First-principles data

a-Al2O3 with an OH site density of 7.2 sites/nm², reaction O-H* + AlMe2(OiPr) → O-AlMe(OiPr)* + CH4 (AlMe2(OiPr) = isopropoxodimethylaluminium), slab cell with a surface area of 1.11 nm² / r2SCAN+rVV10 (remark: this method missed its lab check on barriers; one patch of a glass that a learned potential made; the slab has a lower form) / ΔE‡ relative to the separated reactants: -1.90 eV
bare TiN(100), reaction MoO2Cl2 → MoO2Cl* + Cl* at a full inhibitor layer of pyridine (bound by pyridine → C5H4N* + ½ H2; 4.5 per nm²), 1.78 nm² cell / optB88-vdW//r2SCAN+rVV10 (remark: not checked against measurements; from a constrained structure, not a true saddle; the top may be a constrained point on the way into the layer) / ΔE‡ relative to the separated reactants: -0.39 eV / transition-state energy difference between the inhibited and uninhibited surfaces (inhibited − uninhibited, each at its best site): 3.09 eV
methyl-functionalized amorphous SiO2 (model of SiOCH) with 2.8 Si-CH3/nm² and 1.4 OH/nm², reaction Ru(dmbd)(CO)3 → Ru(dmbd)(CO)2* + CO (Ru(dmbd)(CO)3 = tricarbonyl(2,3-dimethylbutadiene)ruthenium) at a full inhibitor layer of (dimethylamino)trimethylsilane (bound by SiMe3(NMe2) + H* → SiC3H9* + C2H7N; 0.7 per nm²), slab cell with a surface area of 1.45 nm² / optB88-vdW//r2SCAN+rVV10 (remark: not checked against measurements; from a constrained structure, not a true saddle; one patch of a glass that a learned potential made; the slab may have a lower form) / ΔE‡ relative to the separated reactants: 1.05 eV / activation barrier relative to the adsorbed state: 1.84 eV / transition-state energy difference between the inhibited and uninhibited surfaces (inhibited − uninhibited, each at its best site): 0.36 eV
bare W(110), reaction Mo(cht)(CO)3 → C10H7MoO3* + H* (by C-H scission; Mo(cht)(CO)3 = tricarbonyl(cycloheptatriene)molybdenum) at a full inhibitor layer of bis(dimethylamino)dimethylsilane (bound by SiMe2(NMe2)2 → SiC4H12N* + C2H6N*; 1.3 per nm²), 1.48 nm² cell / rev-vdW-DF2//r2SCAN+rVV10 (remark: not checked against measurements; the inhibitors move aside, over an unknown barrier; the top may be a constrained point on the way into the layer) / ΔE‡ relative to the separated reactants: 1.05 eV / transition-state energy difference between the inhibited and uninhibited surfaces (inhibited − uninhibited, each at its best site): 6.30 eV
bare Ru(0001), reaction HfCp(OMe)3 → C8H13HfO3* + H* (by C-H scission; HfCp(OMe)3 = (cyclopentadienyl)trimethoxohafnium) at a full inhibitor layer of acetylacetone (enol) (bound by Hacac → C5H7O2* + ½ H2; 2.5 per nm²), 1.57 nm² cell / rev-vdW-DF2//r2SCAN+rVV10 (remark: not checked against measurements; the inhibitors move aside, over an unknown barrier) / ΔE‡ relative to the separated reactants: 0.48 eV / activation barrier relative to the adsorbed state: 1.23 eV / transition-state energy difference between the inhibited and uninhibited surfaces (inhibited − uninhibited, each at its best site): 2.31 eV / final-state energy with products adsorbed, relative to reactants at infinite separation: 0.13 eV
amorphous Si3N4 with 4.3 NH2 and 4.3 NH per 100 Å² of surface, reaction MoOF4 → MoOF3* + F* at a full inhibitor layer of acetic acid (bound by AcOH + NH2* → C2H3O2* + NH3; 4.3 per nm²), less one molecule per cell,, slab cell with a surface area of 1.16 nm² / r2SCAN+rVV10 (remark: not checked against measurements; from a constrained structure, not a true saddle; its edge-sharing tetrahedra may be unusually reactive; one patch of a glass that a learned potential made; the slab has a lower form; the true top may be higher) / ΔE‡ relative to the separated reactants: -0.32 eV / activation barrier relative to the adsorbed state: 0.94 eV / transition-state energy difference between the inhibited and uninhibited surfaces (inhibited − uninhibited, each at its best site): 0.14 eV
a-HfO2 with an OH site density of 6.7 sites/nm², reaction O-[C3H9Si]* + HfCp(NMe2)3 → O-Hf(C5H5)(NMe2)2* + [C3H9Si]NMe2 (HfCp(NMe2)3 = (cyclopentadienyl)tris(dimethylamido)hafnium) at a full inhibitor layer of (dimethylamino)trimethylsilane (bound by SiMe3(NMe2) + H* → SiC3H9* + C2H7N; 2.5 per nm²), less one molecule per cell,, slab cell with a surface area of 1.19 nm² / HSE06-D3(BJ)//r2SCAN+rVV10 (remark: not checked against measurements; from a constrained structure, not a true saddle; one patch of a glass that a learned potential made; the true top may be higher) / ΔE‡ relative to the separated reactants: 0.77 eV / activation barrier relative to the adsorbed state: 2.08 eV
bare Cu(111), reaction Hf(NMe2)4 → C8H23HfN4* + H* (by C-H scission; Hf(NMe2)4 = tetrakis(dimethylamido)hafnium) at a full inhibitor layer of 1-hexyne (bound by BuCCH → C6H9* + ½ H2; 6.1 per nm²), 1.48 nm² cell / r2SCAN+rVV10 (remark: not checked against measurements; a surface atom is drawn up, over an unknown barrier; from a constrained structure, not a true saddle) / ΔE‡ relative to the separated reactants: 3.95 eV / activation barrier relative to the adsorbed state: 4.42 eV